Simulation summary

According to r²SCAN ΔSCF on r²SCAN+rVV10 geometries, a surface Hf atom (bonded to 6 O, and to N of the adsorbate; 0.8 Å below the adsorbate-free surface's top heavy atom; one of 2 alike) beside intact adsorbed ZrCp(NMe2)3 on bare (-111) surface of monoclinic HfO<sub>2</sub> (coverage = 0.76/nm2) (remark: its lab check passed, but had no case like this; less sure for a transition metal in a compound) has a ΔBE(Hf 4f7/2) vs. the substrate peak of -0.23 eV, a ΔBE_initial(Hf 4f7/2) vs. substrate peak of -0.22 eV and a final-state contribution to the Hf 4f7/2 core-level shift relative to the substrate peak of -0.01 eV.